DFT results

Task: estimate the rev-vdW-DF2 result for a parallel bilayer of InSe in AbbA AbbA stacking (at +1% biaxial strain, sites lettered from the bottom, anions in capitals) (remark: not checked against measurements; sensitive to the choice of valence shells).
Answer: energy relative to AbbA BccB stacking 94.48 meV per unit cell and interlayer spacing between the facing atomic planes 3.771 Å